compound & system & functional & remark & segregation energy from its most stable site in bulk Cu (negative if bound) (most stable site) [eV] \\
\hline
N at the Σ9 (221)[1-10] symmetric tilt grain boundary in fcc Cu & 1.3 solute atoms per nm² & r2SCAN meta-GGA & this method missed its lab check & -0.58 \\